{"compound": "periclase (MgO)", "system": "Mg-site Au, charge +3, atom: Mg with 6 O at 2.03 to 2.17 Å, 3.1 Å from the defect", "method": "DFT (r2SCAN)", "Bader charge of Mg (ground state) [e]": 1.67, "change in the Bader charge of Mg (from the perfect crystal) [e]": 0.00}
{"compound": "W", "space_group": "Im-3m", "system": "randomly placed Ta atoms on W sites, defect-to-lattice-site ratio 12.0:100", "method": "DFT-PBEsol", "shortest distance from Ta to the nearest Ta [Å]": 2.75, "shortest distance from Ta to the nearest W [Å]": 2.71, "shortest distance from W to the nearest W [Å]": 2.69}
{"compound": "monoclinic Ga2O3", "system": "O-site S adjacent to Ga-site Be, charge -1, on the Ga site with 4 O at 1.84 to 1.87 Å and the O site with 3 Ga at 1.84 to 1.94 Å, atom: Be with 3 O at 1.62 to 1.68 Å and 1 S at 2.13 Å, part of the defect", "method": "r2SCAN ΔSCF", "remark": "such values missed their lab check, which had only other elements; functionals differ on Be's initial-state shifts", "initial-state part of the Be 1s shift (relative to Be on Ga's site at charge -1) [eV]": 0.07, "final-state (screening) part of the Be 1s shift (relative to Be on Ga's site at charge -1) [eV]": -0.30}
{"compound": "Al2O3 on 4H-SiC(0001)", "system": "O atom (bonded to 2 Al at 1.74 to 1.79 Å with an angle of 116°; 3.2 Å from the defect's centre; 3.1 Å into the amorphous Al2O3 from the interface at the Si face (0001) of 4H-SiC) at an O vacancy (charge 0; 2.9 Å into the amorphous Al2O3 from the interface at the Si face (0001) of 4H-SiC) in a stack", "method": "HSE06 ΔSCF", "remark": "atoms' shifts narrowly missed their lab check; one small model of the interface", "core-level O 1s binding-energy shift (relative to the same atom without the defect) [eV]": -0.06}
{"compound": "α-quartz SiO2", "space_group": "P3_221", "system": "Si-site Zr adjacent to O-site S, charge +1, spin 1/2, about C1 symmetry, nucleus: S with 1 Si at 2.13 Å and 1 Zr at 2.75 Å, part of the defect and with the most spin", "method": "r2SCAN on HSE06 geometries", "remark": "the isotropic part lacks core polarization", "isotropic ³³S hyperfine coupling a [MHz]": 49.9, "axial ³³S hyperfine coupling b (A∥ = a + 2b) [MHz]": 81.4}
{"compound": "GaAs(001)-c(4×4)α, otherwise clean", "system": "reaction H2(g) + Cl* → H* + HCl(g) (exchange with a surface group; the molecule's H atom bonds to the surface group's Cl atom, and the rest of the molecule stays on the surface) at a surface Ga atom, an adjacent As H-terminated, middle dimer in its block, cell 1.28 nm²", "method": "HSE06-D3(BJ)//r2SCAN+rVV10", "remark": "not checked against measurements", "adsorption energy before reaction (negative if bound) [eV]": -0.11, "reaction energy (from the separated reactants to the separated products) [eV]": 1.03, "reaction energy (from the separated reactants to the adsorbed products, before desorption) [eV]": 0.82, "desorption energy of the gaseous product [eV]": 0.21}
{"compound": "amorphous ternary oxide containing gallium and zinc in a mole ratio of 5 to 1", "system": "O atom (bonded to 3 Ga; 3.04 Å from the defect) at an O vacancy (charge 0; the missing O was bonded to 3 Ga; nearest metals Ga at 1.5 Å, Ga at 1.8 Å, Ga at 2.4 Å, Zn at 3.2 Å and Ga at 3.5 Å)", "method": "DFT (r2SCAN)", "remark": "such values missed their lab check; a learned potential made the glass", "quadrupole coupling C_Q of ¹⁷O [MHz]": 5.52, "field-gradient asymmetry η": 0.27}
{"compound": "T-phase (P42/nmc) ZrO2 (101) film with 5 layers of metal ions and vacuum on both sides", "system": "indexing cell: 3.6 × 3.6 × 5.2 Å, surface substitution: O → 2 F, count on each face: 4 per 45 Å² cell", "method": "PBEsol on r2SCAN+rVV10 geometries", "remark": "not checked against measurements; it may have no barrier to the lower form; only metastable", "surface energy (mean of both faces, relative to the crystal and free HF and H2O at 0 K) [J/m²]": -0.84, "energy relative to the bulk monoclinic (P21/c) phase and free HF and H2O at 0 K [meV per cation]": -158.8, "magnitude of the difference between its faces' vacuum levels [eV]": 0.02}
{"compound": "InAl3As4", "space_group": "P-43m", "system": "As-site Br, ordered alloy, chemical potentials referenced to the elemental phases", "method": "r2SCAN with HSE06 band edges", "remark": "not checked against measurements", "formation energy with Fermi level in mid gap [eV]": 1.35, "most stable charge with Fermi level in mid gap [e]": 2}
{"compound": "O vacancy near the a-Al2O3/monolayer-MoS2 interface", "system": "6.2 Å into the amorphous Al2O3 from interface 1, total charge 0, reaction: the O vacancy + H2 → 2 H on its cations", "method": "RPBE", "remark": "one path at one site in one model; may include a change elsewhere in the stack; the H2 is bound to the site; not checked against measurements", "energy of the initial state relative to the neutral site alone and H2 in the gas [eV]": 1.18, "energy of the final state relative to the neutral site alone and H2 in the gas [eV]": -1.31}
{"compound": "clean Y2O3(111), bixbyite (D5_3) structure", "system": "ligand transfer O* + CCl4 → O-CCl3* + Cl*, which hands Cl to a top Y atom (originally bonded to 5 O), 1.94 nm² surface cell", "method": "HSE06-D3(BJ)//r2SCAN+rVV10", "remark": "not checked against measurements; a lower path may exist; the ligand ends on another atom", "activation barrier (from the adsorbed state) [eV]": 0.76, "transition-state energy (relative to the separated reactants) [eV]": -0.27, "reverse barrier [eV]": 4.12, "overall barrier (largest rise from any state to a later one) [eV]": 0.76}
{"compound": "amorphous ternary oxide containing gallium and zinc in a mole ratio of 1 to 2", "system": "O atom (bonded to 1 Ga and 3 Zn; 3.31 Å from the defect) at an O vacancy holding one H (charge -1; as H on metal; the missing O was bonded to 1 Ga and 3 Zn; nearest metals Zn at 1.3 Å, Ga at 1.7 Å, Zn at 2.0 Å, Zn at 2.1 Å and Zn at 3.2 Å)", "method": "HSE06 on r2SCAN geometries", "remark": "such values missed their lab check; a learned potential made the glass; it may ionize in a larger cell; metals trap two of the electrons, and in HSE06 such forms are almost never as stable as charge +1", "quadrupole coupling C_Q of ¹⁷O [MHz]": 3.63}
{"compound": "zircon-type HfSiO4", "system": "Si vacancy defect adjacent to Hf-site Ti, energetically preferred configuration in each charge state", "method": "hybrid DFT (HSE06)", "remark": "not checked against measurements", "transition level above valence band (-1/-3) [eV]": 2.91, "pressure coefficient of the transition level's height above the valence band (-1/-3) [meV/GPa]": 14, "pressure coefficient of the transition level's depth below the conduction band (-1/-3) [meV/GPa]": 11}
{"compound": "substitutional Nb at the Co site 4.3 Å below the Co/Si-terminated CoSi(100) surface", "method": "r2SCAN+rVV10 on rescaled rev-vdW-DF2 geometries", "remark": "the same calculation in rev-vdW-DF2 missed its lab check on pure metals; the slab may have a lower magnetic state; the clean slab may be magnetic", "substitution energy (Nb taken from solid Nb, Co returned to ferromagnetic solid Co) [eV]": 2.70}
{"compound": "amorphous In-Ga-Zn oxide (In:Ga:Zn = 2:1:1)", "system": "O atom (bonded to 2 In, 1 Ga and 1 Zn; 2.74 Å from the defect) at an O vacancy with one H 2.9 Å away (charge -1; as H on metal; the missing O was bonded to 2 In, 1 Ga and 1 Zn; the metals nearest to the vacant site are Ga at 1.6 Å, In at 1.9 Å, Zn at 2.3 Å, In at 2.3 Å and Zn at 3.0 Å)", "method": "DFT (r2SCAN)", "remark": "such values missed their lab check; a learned potential made the glass; it may ionize in a larger cell; metals trap two of the electrons, and in HSE06 such forms are almost never as stable as charge +1", "quadrupole coupling C_Q of ¹⁷O [MHz]": -3.22, "field-gradient asymmetry η": 0.26}
{"compound": "GeS2 with an amorphous structure", "system": "reaction Ge-S + NH3 → Ge-NH2 + H-S of one molecule with one Ge-S bond, single typical site: bond length 2.23 Å, Ge under attack with 4 S neighbors, departing S with 2 Ge neighbors and a bond angle of 109°", "method": "r2SCAN+rVV10", "remark": "barely checked against measurements; a learned potential made the glass; probably about 0.2 eV too low, to judge by coupled cluster on molecules; a higher saddle may lie on the way", "transition-state energy (relative to the free gas and the empty glass) [eV]": 0.93, "activation barrier (from the molecule's lowest state beside the bond) [eV]": 0.86}
{"compound": "uncovered Pd(100) surface", "system": "removal of one surface atom as Pd(g), 1.21 nm² surface cell", "method": "r2SCAN+rVV10", "remark": "not checked against measurements; an upper bound; its electronic state is in doubt; r2SCAN+rVV10's magnetism here may be an artefact", "removal energy (at the easiest site found, with any ligands taken from the surface) [eV]": 5.07}
{"compound": "InGaZnO4 (amorphous, 6.9 surface OH per nm²)", "system": "surface Ga atom (bonded to 5 O; 4.8 Å below the adsorbate-free surface's top heavy atom) beside the adsorbed product of the step O-H* + O-Ta(NMe2)4* → (O)2Ta(NMe2)3* + HNMe2 (earlier: Ta(NMe2)5 binds at O-H and loses NMe2 as HNMe2), surface concentration Γ = 0.86 nm⁻²", "method": "PBEsol ΔSCF on r2SCAN+rVV10 geometries", "remark": "its lab check passed, but had no case like this; one small patch, and a learned potential made the glass; the surface is metastable, as it has a lower form; its calibration, in a metal, may not carry over; the product may have lower forms", "core-level Ga 2p3/2 binding energy (from the vacuum level of the adsorbate-free surface, calibrated to one measured line) [eV]": 1121.50}
{"compound": "amorphous ternary oxide containing indium and zinc in a mole ratio of 1 to 5", "system": "O atom (bonded to 1 In and 3 Zn; 2.87 Å from the defect) at an O vacancy holding one H (charge +1; as H on metal; the missing O was bonded to 2 In and 1 Zn; nearest metals Zn at 2.0 Å, In at 2.1 Å, In at 2.5 Å, Zn at 2.8 Å and Zn at 3.2 Å)", "method": "DFT (r2SCAN)", "remark": "such values missed their lab check; a learned potential made the glass", "quadrupole coupling C_Q of ¹⁷O [MHz]": -2.12, "field-gradient asymmetry η": 0.05}
{"compound": "OH-terminated anatase TiO2(001) (4.7 terminal OH nm⁻²)", "system": "surface Ti atom (bonded to 5 O, and to O of the adsorbate; 1.6 Å below the adsorbate-free surface's top heavy atom) beside intact adsorbed BuOH, surface concentration Γ = 0.78 nm⁻²", "method": "HSE06 ΔSCF on r2SCAN+rVV10 geometries", "remark": "the real surface's full reconstruction is left out; its calibration, in a metal, may not carry over; less sure for a transition metal in a compound", "core-level Ti 2p3/2 binding energy (from the vacuum level of the adsorbate-free surface, calibrated to one measured line) [eV]": 463.85}
{"compound": "BSG (Si30B8O72, B:Si = 4:15)", "system": "one N2 molecule, at one cell's bottleneck, in a ring of 6 Si, 2 B and 8 O atoms, centred 2.04 Å from the nearest atom of the undisturbed glass, closest contact N to O 2.47 Å, at the transition state", "method": "r2SCAN+rVV10", "remark": "the glass is a bond-switching model", "Bader charge of the molecule [e]": -0.03, "bond length in the molecule [Å]": 1.112, "largest displacement of an atom of the glass [Å]": 0.47, "strain energy of the glass [eV]": 0.52}
{"compound": "one Cd atom on substrate-free monolayer 1H-WSe2 with a W-centred vacancy including three of its first-shell Se atoms (cut from the top face)", "method": "rev-vdW-DF2 on r2SCAN+rVV10 geometries", "remark": "not checked against measurements; leaving the opening costs more", "barrier to pass through the sheet from where it lands (from above) [eV]": 0.47, "barrier to pass through the sheet from where it lands (from below) [eV]": 0.29}
{"compound": "amorphous ternary oxide containing indium and zinc in a mole ratio of 1 to 3", "system": "hydroxyl's O at an O vacancy holding two H (charge +2)", "method": "HSE06 ΔSCF on r2SCAN geometries", "remark": "a learned potential made the glass", "scatter (1σ) of the core-level O 1s binding-energy shift (over 7 sites) [eV]": 0.33}
{"compound": "bare 4H-SiC(11-20)", "system": "Si atom (in C4H12NSi; bonded to 2 C and N, and to C of the surface) of reacted SiMe3(NMe2) (split into C4H12NSi (on C and Si) and CH3 (on Si)), coverage 0.93 per nm²", "method": "HSE06 ΔSCF on r2SCAN+rVV10 geometries", "remark": "its lab check passed, but had no case like this; other products may be lower", "core-level Si 2p3/2 binding energy (from the vacuum level of the adsorbate-free surface, calibrated to one measured line) [eV]": 106.86, "core-level Si 2p3/2 binding-energy shift (relative to the substrate's own line) [eV]": 1.29}
{"compound": "Cu(P(CH3)3)Cp adsorbed on Al-terminated θ-CuAl2(001) precovered with 16.4 H per nm²", "system": "1.83 nm² cell", "method": "rev-vdW-DF2", "remark": "may include a further rebuilding of the surface", "net Bader charge on the adsorbate [e]": -0.69, "work function change on adsorption [eV]": -1.22, "highest harmonic wavenumber of the adsorbate [cm-1]": 3137}
{"compound": "amorphous In-Ga-Zn-O (In:Ga:Zn = 4:1:1)", "system": "H atom (of a hydroxyl; nearest O at 0.968 and 2.38 Å; its O has In at 2.21 Å (which has 5 O), In at 2.39 Å (5 O), In at 2.41 Å (5 O)) at interstitial H (charge -1; as a hydroxyl; nearest metals In at 2.6 Å, In at 2.7 Å, In at 2.7 Å, In at 2.7 Å and In at 2.7 Å)", "method": "LAK on r2SCAN geometries", "remark": "such values missed their lab check, which had only other elements; a learned potential made the glass; the structure isn't a minimum in HSE06; it may ionize in a larger cell; metals trap two of the electrons, and in HSE06 such forms are almost never as stable as charge +1", "quadrupole coupling C_Q of ²H [MHz]": 0.290, "field-gradient asymmetry η": 0.02}
{"compound": "zinc-blende GaP", "space_group": "F-43m", "system": "Ga-site Au, charge -1, spin 1/2, about Cs symmetry, nucleus: Au with 4 P at 2.40 to 2.42 Å, part of the defect, 2.42 Å from the atom with the most spin", "method": "DD-PBE0 on HSE06 geometries", "remark": "transition-metal guests' couplings missed their lab check; the orbital term is left out, and may be large", "isotropic ¹⁹⁷Au hyperfine coupling a [MHz]": -35.5, "axial ¹⁹⁷Au hyperfine coupling b (A∥ = a + 2b) [MHz]": 13.7}
{"compound": "α-Al2O3", "space_group": "R-3c", "system": "Cr on Al's site, charge +2, spin 1/2, about C1 symmetry, nucleus: Al with 6 O at 1.84 to 1.95 Å, 3.3 Å from the atom with the most spin", "method": "DD-PBE0 on HSE06 geometries", "remark": "the isotropic part lacks core polarization", "isotropic ²⁷Al hyperfine coupling a [MHz]": 7.78, "axial ²⁷Al hyperfine coupling b (A∥ = a + 2b) [MHz]": 1.21}
{"compound": "otherwise chlorine-covered germanium (001)-(2×1) surface", "system": "reaction I* + H* → HI(g) (recombinative desorption) at the two atoms of one dimer (Ge-I and Ge-H), 2.56 nm² surface cell", "method": "r2SCAN+rVV10", "remark": "not checked against measurements", "reaction energy (to the separated products) [eV]": 2.29}
{"compound": "reaction Ni(cyclo[C(CHCH3)CHCHCHCH])* → Ni* + cyclo[C(CHCH3)CHCHCHCH]* on Ni/Si-terminated NiSi(010) (axes b < a < c)", "method": "RPBE//rev-vdW-DF2", "remark": "this method puts whole depositions too far uphill; a bond is so stretched that an adsorbate may be little more than its pieces", "reaction energy (each species adsorbed separately) [eV]": -0.37}
{"compound": "protonolysis reaction AlCl2F(g) + HF(g) → AlClF2(g) + HCl(g)", "method": "ωB97M-V//ωB97X-D3(BJ)", "Eckart tunneling factor at the highest transition state (100 °C)": 1, "Eckart tunneling factor at the highest transition state (200 °C)": 1, "Eckart tunneling factor at the highest transition state (300 °C)": 1, "Eckart tunneling factor at the highest transition state (400 °C)": 1}
{"compound": "aqueous Ge–Ge hydrolysis of the germanium model cluster GeH2(GeH3)–GeH3", "system": "microsolvated by 6 additional waters, in pure water, direct adduct-free channel", "method": "ωB97M-V/C-PCM//B3LYP-D4", "remark": "this method missed its lab check; in ωB97M-V/SMD it lies below a neighboring minimum, so is no barrier from that side", "Gibbs energy of the second transition state relative to the separated reactants (H transfer, 25 °C) [kJ/mol]": 167.0}